Computed values

We ran DD-r²SCAN on the Zr–vacancy complex (Zr_Ga–V_O) in beta-gallium oxide (C2/m) (with the Ga site 6-coordinated by O (⟨d⟩ = 2.00 Å) and the O site 3-coordinated by Ga (⟨d⟩ = 1.87 Å), net spin moment 1 μ_B at q = +2, 0 μ_B at q = +1, q = +2 metastable) (remark: one charge is never the lowest (negative U); the pair isn't bound at some charges; the host also self-traps holes; such barriers missed their lab check, and real ones can be far lower) and found that its classical capture barrier from the configuration-coordinate curves (hole capture at charge +1) is 0.20 eV and its Marcus capture barrier (hole capture at charge +1) is 0.12 eV. We ran DD-RSH-CAM on Bi on Mo's site in 2H-MoTe2 (P63/mmc) (remark: spin-orbit coupling matters here, and is left out; a charge may not be stable; this method missed its lab check) and found that its transition level above valence band (+1/0) is 0.30 eV, its transition level below conduction band (+1/0) is 0.84 eV, its transition level above valence band (0/-1) is 0.53 eV and its transition level below conduction band (0/-1) is 0.61 eV. We ran hybrid DFT (HSE06) on the C–Hf complex (C_Si–Hf_Si) in beta-silicon nitride (charge +1, spin 1/2, about C1 symmetry, nucleus: Si with 4 N at 1.73 to 1.74 Å, 1.73 Å from the atom with the most spin) and found that its net spin on the atom (in its Voronoi cell) is 0.009 electrons, its net s spin on the atom (in its PAW sphere) is -0.003 electrons, its net p spin on the atom (in its PAW sphere) is -0.005 electrons and its net d spin on the atom (in its PAW sphere) is 0.009 electrons. When the gas-phase insertion Ti(N(CH3)2)2Cl2 + SiF2 → Ti(N(CH3)2)2(SiClF2)Cl is calculated with ωB97X-D3(BJ), the reaction entropy at 298 K and 1 bar is -177.2 J/(mol K) and the zero-point contribution to the reaction enthalpy is 7.5 kJ/mol. We ran LAK on r²SCAN geometries on an In atom (bonded to 5 O; to 6 O without the defect; 3.18 Å from the defect) at an O vacancy holding two H (charge +2; as one H on metal and a hydroxyl; the missing O was bonded to 3 In and 1 Zn; nearest metals Zn at 1.8 Å, In at 2.2 Å, In at 2.3 Å, In at 2.8 Å and In at 3.0 Å) in amorphous In-Zn oxide (In:Zn = 1:1) (remark: such values missed their lab check, which had only other elements; a learned potential made the glass) and found that its quadrupole coupling C_Q of ¹¹⁵In is 172 MHz. We ran DFT (r2SCAN) on an O atom (bonded to 3 Ga; 3.01 Å from the defect) at an O vacancy (charge 0; the missing O was bonded to 1 In, 1 Ga and 1 Zn; nearest metals In at 1.3 Å, Ga at 1.7 Å, Zn at 3.2 Å, In at 3.4 Å and Zn at 3.5 Å) in amorphous oxide with a metal composition of In:Ga:Zn = 1:2:1 (remark: not checked against measurements; a learned potential made the glass; includes a lasting rearrangement of the glass; with the core hole its sign may differ) and found that its initial-state O 1s binding-energy shift (relative to its element's mean in the defect-free film) is 0.77 eV and its initial-state O 1s binding-energy shift (relative to the same atom without the defect) is -0.31 eV. We ran DFT-PBEsol on a single W adatom on Mo(110) with Cr in a quarter of its top layer (remark: not checked against measurements; the added element's arrangement is assumed) and found that its hopping diffusion barrier in the easiest direction is 1.309 eV and its barrier for exchange with a surface atom is 1.632 eV. When a Cl atom (bonded to Al of the surface) of the adsorbed product of the step AlCl3 → AlCl2* + Cl* on uncovered (111) face of aluminum (coverage 0.91 × 10¹⁴ cm⁻²) is calculated with r²SCAN on r²SCAN+rVV10 geometries (remark: the product may have lower forms), the Bader charge of Cl (ground state) is -0.82 e, the Bader charge of Cl (with the core hole, counting its charge) is -0.10 e and the adsorbate's gain of Bader electrons with the core hole (which overstates the charge transfer) is 0.40. When gaseous GeCl3(NHMe) (name: trichloro(methylamino)germane) is calculated with G0W0@ωB97X-D3(BJ)//ωB97X-D3(BJ), the binding energy of occupied level 1 (counted from the highest, with levels of like energy grouped) is 10.2 eV, the binding energy of occupied level 2 (counted from the highest, with levels of like energy grouped) is 11.9 eV, the binding energy of occupied level 3 (counted from the highest, with levels of like energy grouped) is 12.1 eV, the binding energy of occupied level 4 (counted from the highest, with levels of like energy grouped) is 12.3 eV, the binding energy of occupied level 5 (counted from the highest, with levels of like energy grouped) is 12.6 eV and the binding energy of occupied level 6 (counted from the highest, with levels of like energy grouped) is 13.8 eV. We ran PBEsol on HSE06 geometries on the Sn–Zr complex (Sn_Hf–Zr_Hf) in monoclinic hafnium oxide (charge -1, spin 1/2, about C1 symmetry, nucleus: O with 3 Hf at 2.11 to 2.20 Å and 1 Sn at 2.36 Å, 2.36 Å from the atom with the most spin) (remark: this charge is never the stable one) and found that its isotropic ¹⁷O hyperfine coupling a is -40.6 MHz, its axial ¹⁷O hyperfine coupling b (A∥ = a + 2b) is -6.61 MHz, its quadrupole coupling eQVzz/h of ¹⁷O is -0.92 MHz and its net spin on the atom (in its Voronoi cell) is 0.059 electrons. We ran DFT-PBEsol on the band of the Si-O stretch of OH bonded to Si (mixed with the motion of the slab's own bonds; the 3rd highest in wavenumber of 3 such; one mode per cell) at the reacting site after the step O-H* + HfCl4 → O-HfCl3* + HCl on α-quartz SiO2(10-10) with 7.6 vicinal silanols per nm² (1.3 nm² cell) (remark: not checked against measurements; the product may have lower forms; rough, from few k-points) and found that its infrared intensity (per cell, summed over both in-plane directions) is 310 km/mol. When the gas-phase dissociative ionization e⁻ + SbCl2(NEtMe) → SbCl(NEtMe) + Cl⁺ + 2 e⁻ is calculated with r²SCAN-D4//ωB97X-D3(BJ) (remark: not checked against measurements), the thermochemical threshold energy at 0 K is 16.54 eV. We ran r²SCAN+rVV10 on wurtzite ZnO with Sc on 12.5% of the cation sites and compensating vacancies on 6.25% of the cation sites (stress-free, one quasi-random Zn39Sc6O48 cell, uniform polarization reversal through the layered hexagonal structure) (remark: this method missed its lab check; real films switch at far lower fields) and found that its intrinsic coercive field from the path's steepest slope (forward) is 7.9 MV/cm and its intrinsic coercive field from the path's steepest slope (backward) is 4.9 MV/cm. We ran hybrid DFT (HSE06) on B on C's site next to P on Si's site in 3C-SiC (F-43m) (3C polytype, charge +1, spin 1/2, about Cs symmetry, nucleus: Si with 3 C at 1.89 Å and 1 B at 1.95 Å, 1.95 Å from the atom with the most spin) (remark: probably depends on the cell's size; the isotropic part lacks core polarization) and found that its isotropic ²⁹Si hyperfine coupling a is 19.9 MHz and its axial ²⁹Si hyperfine coupling b (A∥ = a + 2b) is 0.55 MHz. When an interstitial N atom (N_i) in ruthenium dioxide (P42/mnm) (N on the O site with the host atom pushed off it, p(N2) = 1 bar, assuming no compound formation) is calculated with RPBE on rescaled r²SCAN geometries (remark: not checked against measurements; run without spin, though r2SCAN would give the crystal moments), the log10 of the solubility in N atoms per host atom (100 °C) is -60.2, the log10 of the solubility in N atoms per host atom (400 °C) is -35.2 and the log10 of the solubility in N atoms per host atom (800 °C) is -23.5. When a C atom (in C2H6In; bonded to 3 H and In; one of 2 alike) of reacted InMe3 (split into C2H7InO (with OH from the slab, with no bond to the surface) and CH3 (on Si)) on Si(111) slab with every first-layer Si terminated by a single OH (coverage 0.87 × 10¹⁴ cm⁻²) is calculated with PBEsol ΔSCF on r²SCAN+rVV10 geometries (remark: its lab check passed, but had no case like this; an idealized termination; other products may be lower), the core-level C 1s binding energy (from the vacuum level of the adsorbate-free surface, calibrated to one measured line) is 289.06 eV. We ran DFT (r2SCAN) on an H atom (neighbours In at 1.80 Å (which has 5 O); nearest O at 2.62 and 2.85 Å) at an O vacancy holding one H (charge +1; as H on metal; the missing O was bonded to 4 In; nearest metals In at 2.0 Å, In at 2.4 Å, In at 2.5 Å, In at 2.6 Å and In at 3.4 Å) in In2O3 in the amorphous state (remark: such values missed their lab check, which had only other elements; a learned potential made the glass) and found that its quadrupole coupling C_Q of ²H is 0.051 MHz and its field-gradient asymmetry η is 0.09. When interstitial N in HfZrO4 (Pc) (net spin 0 μB at charge -1 and 1 μB at charge -2) is calculated with hybrid DFT (HSE06) (remark: one charge is never the lowest (negative U)), the mass-weighted displacement ΔQ between the charge states (-1/-2) is 3.47 amu^½ Å and the largest displacement of an atom between the charge states (-1/-2) is 0.41 Å. We ran HSE06 on r²SCAN geometries on Li substituting for Ga at a c-type threading screw dislocation (TSD) in gallium nitride (P63mc) (b = [0001], line direction [0001], lowest-energy core found, one defect every 10.4 Å along the line) (remark: the same calculation in r2SCAN missed its lab check in Si) and found that its binding energy to the dislocation (positive if they attract, Fermi level at mid-gap, charge +1 at the core and -2 in the bulk) is 3.71 eV, its binding energy to the dislocation (positive if they attract, charge +1) is 6.90 eV, its binding energy to the dislocation (positive if they attract, charge 0) is 4.78 eV and its binding energy to the dislocation (positive if they attract, charge -2) is 1.51 eV. We ran r²SCAN on r²SCAN+rVV10 geometries on reacted ClF3 (split into ClF (on H) and 2 × F (on Ge)) on Ge(100)-(2×1), with one H on each dimer atom (coverage 0.78 per nm²) (remark: other products may be lower) and found that its shift of the vacuum level by the adsorbate (relative to the adsorbate-free surface) is 0.95 eV. We ran DFT (r2SCAN) on a regular Si-Si bond + N near the SiO2/Si(001) interface (model 2) (at a depth of 1.9 Å in the Si from interface 1) (remark: one site in one model; the defect moves or rebonds away from this site; not checked against measurements) and found that its binding energy (positive if bound) relative to a free N atom (charge +1 before and after) is 7.90 eV, its binding energy (positive if bound) relative to a free N atom (Fermi level at the VBM of Si) is 6.34 eV and its binding energy (positive if bound) relative to a free N atom (Fermi level at mid-gap of Si) is 5.96 eV. We ran HISS on the nitrogen-on-oxygen substitutional defect in amorphous indium-gallium-zinc oxide (In:Ga:Zn molar ratio of 1:1:4) (oxygen position formerly bound to gallium (1.83 Å), zinc (1.98 Å) and indium (2.05 Å)) (remark: a learned potential made the glass; not checked against measurements, and a related check on crystals missed; a single hole may be bound too weakly; one site in one model; includes a lasting rearrangement of the glass) and found that its transition level below conduction band (+1/0) is 0.70 eV and its transition level above valence band (+1/0) is 2.44 eV. We ran DD-RSH-CAM on F incorporated on the S sublattice (F_S) in 3R-molybdenum disulfide (Wyckoff 3a site, 3-fold coordinated by Mo, mean neighbour distance 2.40 Å) (remark: this method missed its lab check on levels) and found that its classical barrier to nonradiative capture (electron capture at charge +1) is 0.27 eV. When a surface F atom (bonded to B of the adsorbate; 1.1 Å above the adsorbate-free surface's top heavy atom) beside reacted BCl3 (split into BCl2F (with F from the slab, with no bond to the surface) and Cl (on Al)) on AlN(10-10), with one F on each top Al and one H on each top N (coverage 1.08 × 10¹⁴ cm⁻²) is calculated with r²SCAN ΔSCF on r²SCAN+rVV10 geometries (remark: its lab check passed, but had no case like this; other products may be lower), the core-level F 1s binding energy (from the vacuum level of the adsorbate-free surface, calibrated to one measured line) is 693.38 eV.